Calculated properties

## bare Ru(0001) versus methylated amorphous SiO2 (a model of SiOCH), with 2.8 Si-CH3 and 1.4 OH per nm², initial uptake of bis(ethylcyclopentadienyl)ruthenium after the inhibitor butylphosphonic acid (100 Pa; a full layer wherever it stays), precursor at 10 Pa
transition-state theory on rev-vdW-DF2//r2SCAN+rVV10 (no better than guessing on published processes) results
remark: this method missed its lab check on sticking probabilities; first steps on ideal surfaces, not a film's selectivity; one patch of a glass that a learned potential made; the slab may have a lower form; this approach missed its lab check on selectivity; uptake on Ru(0001) may be too low
log10 of the uptake selectivity for Ru(0001) over SiOCH (ratio of rates) at 150 °C: -68.2
log10 of the uptake selectivity for Ru(0001) over SiOCH (ratio of rates) at 250 °C: -55.5